Calculated properties

ScCoCuIn [F-43m]
functional: HSE
remark: doubtful
largest spin moment on one atom: 1.881 μB

Ti2Sn(10-10) [P6_3/mmc], d_slab = 4.1 Å
functional: r²SCAN
mean distance to the nearest neighbour: 2.779 Å
distance between the film's outermost nuclei: 3.086 Å
shortest distance between two atoms: 2.764 Å

FePd4 [I4/m]
functional: optPBE-vdW
net magnetic moment: 0.88 μB/atom

ordered In0.4Ga0.4Al0.2Sb [I-4m2]
functional: HSE
formation energy: -0.23 eV/atom

Ba2PtGa [R3m]
functional: GGA-PBEsol
volume: 36.6 Å³/atom

BaPt2In(11-20) [R-3m], d_slab = 4.6 Å
functional: AM05
calculated band gap: 0.00 eV

ordered Mg0.5Cd0.5S0.5Se0.5(010) [Pmc2_1], d_slab = 14.4 Å
functional: PBEsol+D3
electron affinity: 4.14 eV

orthorhombic MnAl6, Pt substitutional on Al (site 2 of 3), substitution level 1/24
functional: HISS
density of states within about 0.4 eV of the Fermi level: 0.179 states/eV per atom

GaS [R-3m], vanadium substitutional on Ga, substitution level 1/14
functional: mBEEF
net spin moment of the cell: 2 μB
largest spin moment on one atom: 2.037 μB

La3YPt8 [Cm], Hf substitutional on La (next to 4 La and 12 Pt), substitution level 1/9
functional: r²SCAN
remark: doubtful: the average over energy may be far from the value at the Fermi level itself, and can even change the other way
density of states within about 0.4 eV of the Fermi level: 0.485 states/eV per atom

CuNi2TeO6 [R3], neutral Ni on the Te site, 40-atom supercell
functional: r2SCAN+rVV10
remark: doubtful: the cells may be in different spin or electronic states, so their differences needn't come from the stated change
density of states within about 0.4 eV of the Fermi level: 0.352 states/eV per atom
spin polarisation near the Fermi level: -68.52 %
net spin moment of the cell: 5.997 μB

α′-Ag3In [Pm-3m], (311) surface, 3.7 Å film
functional: GGA-PBEsol
surface energy: 0.99 J/m2

Rb2NaTlF6 [Fm-3m]
functional: GW (G₀W₀@r2SCAN)
calculated widest gap near the Fermi level: 7.324 eV
calculated gap between filled and empty levels: 7.324 eV

Cs2PtH4(100) [P4_2/mnm], d_slab = 6.1 Å
functional: HSE
ionization energy: 4.81 eV

CaBe2Ge2-type SrPd2Sb2(100), d_slab = 13.9 Å
functional: optB88-vdW
calculated band gap: 0.00 eV
lab value: bulk SrPd2Sb2 (CaBe2Ge2 type, P4/nmm): band gap 0 eV (a metal, no gap)

Al2Si2P3Br3 [P31m], sheet, 1 layer
functional: r2SCAN+D3(BJ)
remark: doubtful
electron affinity: 3.50 eV